Simulation summary

- Si-Si bond oxidation by H2O2 with F⁻ ions in aqueous solution, SiH2(OH)-SiH3 cluster model of silicon, 3 more explicit waters, c(etchant) = 1 mol/L, etchant preassembled, oxidation in multiple steps: LC-ωPBE-D3(BJ)/SMD//B3LYP-D4 (remark: this method missed its lab check; the change with temperature is unreliable) log10 of the pseudo-first-order Eyring rate constant per bond in s⁻¹ at 80 °C and 1 mol/L preassociated etchant -0.3
- cleavage by aqueous H3PO4 of the Sn–N bond in a Sn(OH)3-NHSn(OH)3 cluster modeling the oxidized surface of tin nitride, explicit solvation by 3 further H2O, 1 mol dm⁻³ etchant, mechanism in which the metal first coordinates the new ligand: PBE0-D3(BJ)/SMD//B3LYP-D4 (remark: this method missed its lab check; rough, as its top isn't a saddle; the metal has fewer neighbors than in many solids, so may react far more easily than its film; the metal may hold too few waters; ωB97M-V's barriers on metals are below measured ones; forms with a further bridge, which can be much lower, were left out) log10 of the reaction rate per bond in 1/s from the Eyring equation at 25 °C with 1 M etchant 1.6
- Si-N bond breaking by H2PO4⁻(aq) in SiCN modeled as a Si(CH3)3-NHSiH3 cluster, microsolvated by 3 additional H2O, c(etchant) = 1 mol/L, direct path without an adduct: PBE0-D3(BJ)/SMD//B3LYP-D4 (remark: this method missed its lab check; the change with temperature is unreliable; ωB97M-V's Si-N barriers are far below those from measured etch rates) log10 of the reaction rate per bond in 1/s from the Eyring equation at 80 °C with 1 M etchant -1.7, log10 of the reaction rate per bond in 1/s from the Eyring equation at 160 °C with 1 M etchant -0.8
- rupture of the silicon-silicon bond in SiH(OSiH3)2-SiH3 (a molecular model of native oxide on Si) on attack by the NH2O⁻ ion in water, 1 M etchant, 3 more waters treated explicitly, associative channel: ωB97M-V/C-PCM//B3LYP-D4 (remark: this method missed its lab check; the change with temperature is unreliable) log10 of the reaction rate per bond in 1/s from the Eyring equation at 80 °C with 1 M etchant 7.4
- hydrolytic cleavage of the indium–phosphorus bond of the InP model compound In(OH)2(H2O)-PH2 by H3O⁺ in aqueous acid, 2 extra explicit H2O, [etchant] = 1 M, hydrolysis pathway: DLPNO-CCSD(T)/CBS//B3LYP-D4 plus ωB97M-V/SMD solvation (remark: this method missed its lab check; the change with temperature is unreliable; the metal has fewer neighbors than in many solids, so may react far more easily than its film; the metal may hold too few waters; ωB97M-V's barriers on metals are below measured ones) log10 of the reaction rate per bond in 1/s from the Eyring equation at 80 °C with 1 M etchant -0.5, log10 of the reaction rate per bond in 1/s from the Eyring equation at 160 °C with 1 M etchant 1.9
- wet-etch step in which HF in water breaks the Sn-O bond of the SnO2 cluster model Sn(OH)F2-OSn(OH)3, explicit solvation by 3 further H2O, 1 mol dm⁻³ etchant, mechanism in which the metal first coordinates the new ligand: LC-ωPBE-D3(BJ)/SMD//B3LYP-D4 (remark: this method missed its lab check; the change with temperature is unreliable; the metal has fewer neighbors than in many solids, so may react far more easily than its film; the metal may hold too few waters; ωB97M-V's barriers on metals are below measured ones; forms with a further bridge, which can be much lower, were left out) log10 of the reaction rate per bond in 1/s from the Eyring equation at 80 °C with 1 M etchant 3.2
- wet-etch step in which HF in water breaks the Si-O bond of the SiO2 cluster model SiF3-OSiH3, 1 M etchant, 4 more waters treated explicitly, associative channel: DLPNO-CCSD(T)/CBS//B3LYP-D4 plus ωB97M-V/SMD solvation (remark: this method missed its lab check; the change with temperature is unreliable) log10 of the reaction rate per bond in 1/s from the Eyring equation at 80 °C with 1 M etchant 7.0
- Ge–Ge bond oxidation in GeH(GeH3)(OH)-GeH3 (a germanium cluster model) by H2SO5 in aqueous solution, 3 more explicit waters, c(etchant) = 1 mol/L, etchant preassembled, oxidation in multiple steps: r2SCAN-D4/SMD//B3LYP-D4 (remark: this method missed its lab check; the change with temperature is unreliable; B3LYP-D4 and ωB97M-V disagree, so the saddle may be misplaced; ωB97M-V's barriers for Ge and SiGe are far above those from measured etch rates) log10 of the pseudo-first-order Eyring rate constant per bond in s⁻¹ at 80 °C and 1 mol/L preassociated etchant 2.9, log10 of the pseudo-first-order Eyring rate constant per bond in s⁻¹ at 130 °C and 1 mol/L preassociated etchant 3.1
- aqueous cleavage of the Sn-O bond of Sn(OH)3-OGa(OH)2(H2O) (a cluster model of an oxide of In, Ga, Zn or Sn, such as IGZO or ITO) by H2O2 (keeping its O-O bond), explicit solvation by 3 further H2O, 1 mol dm⁻³ etchant, mechanism in which the metal first coordinates the new ligand: r2SCAN-D4/SMD//B3LYP-D4 (remark: this method missed its lab check; the change with temperature is unreliable; the metal has fewer neighbors than in many solids, so may react far more easily than its film; the metal may hold too few waters; ωB97M-V's barriers on metals are below measured ones; forms with a further bridge, which can be much lower, were left out) log10 of the reaction rate per bond in 1/s from the Eyring equation at 80 °C with 1 M etchant 6.0
- the aqueous cleavage of the In-N bond of In(NH2)2(NH3)-NHIn(NH2)2(NH3) (a cluster model of InN) by F⁻, 3 further explicit waters, etchant at 1 mol/L, a path on which the metal first binds the new group: PBE0-D3(BJ)/SMD//B3LYP-D4 (remark: this method missed its lab check; the change with temperature is unreliable; the metal has fewer neighbors than in many solids, so may react far more easily than its film; the metal may hold too few waters; ωB97M-V's barriers on metals are below measured ones; forms with a further bridge, which can be much lower, were left out) log10 of the reaction rate per bond in 1/s from the Eyring equation at 80 °C with 1 M etchant 5.1
- aqueous cleavage of the Si-C bond of SiF3-C≡CH (a cluster model of a low-k film, as made or after a plasma) by acid hydrolysis with H3O⁺, 1 M etchant, 3 more waters treated explicitly, associative channel: r2SCAN-D4/SMD//B3LYP-D4 (remark: this method missed its lab check; the change with temperature is unreliable; probably too high, as the hydronium must stay beside the bond) log10 of the reaction rate per bond in 1/s from the Eyring equation at 80 °C with 1 M etchant -4.3, log10 of the reaction rate per bond in 1/s from the Eyring equation at 160 °C with 1 M etchant -3.0
- Si-Si oxidation by H2SO5(aq) at SiH(OH)-Si (edge of H-passivated Si10 cage, Si(100) cluster model), 3 more explicit waters, c(etchant) = 1 mol/L, etchant preassembled, oxidation in multiple steps: ωB97M-V/C-PCM//B3LYP-D4 (remark: this method missed its lab check; the change with temperature is unreliable) log10 of the pseudo-first-order Eyring rate constant per bond in s⁻¹ at 80 °C and 1 mol/L preassociated etchant -6.3, log10 of the pseudo-first-order Eyring rate constant per bond in s⁻¹ at 130 °C and 1 mol/L preassociated etchant -5.3